[DFT (PBEsol)] RbO₈ (C2/m), neutral vacant O site (VO) (3-fold site), supercell size: 36 atoms (remark: doubtful: the average over energy may be far from the value at the Fermi level itself, and can even change the other way): electronic density of states near the Fermi level (within about 0.4 eV) = 0.418 states/eV per atom
[DFT (PBEsol)] RbAg3Br6 (P1), neutral Ag vacancy (site 1 of 3), 30-atom cell: average outward displacement of the defect's nearest neighbors = 0.108 Å, maximum displacement of a host atom from its unrelaxed position = 0.375 Å
[r2SCAN+SOC] YZn2Ge2 (Cmcm), (001) surface, 7.9 Å film: E_vac − EF = 4.03 eV
[HSE06 hybrid DFT] SnSi3Ge4 (Pm): calculated largest Eg near the Fermi energy = 0.740 eV, calculated energy separation between the highest filled and lowest empty states = 0.740 eV
[HSE06 hybrid DFT] YHf₂Ni₉ (C2/m): electronic density of states near the Fermi level (within about 0.4 eV) = 0.572 states/eV per atom
[r2SCAN+D3(BJ)] O1-NiO₂, Cu dopant on a Ni site (CuNi), site fraction 1/9 (remark: doubtful): length of lattice vector c = 4.338 Å
[DFT-LDA] Nb₂V₃Al (R-3m), neutral Nb antisite on the Al site (Nb(Al)), 24-atom supercell, elemental reference states (remark: doubtful: it includes the strain energy of another functional's geometry): formation enthalpy = 0.95 eV
[DFT (PBEsol)] ScTi₂N₂ (Immm): V/N = 12.1 A^3/atom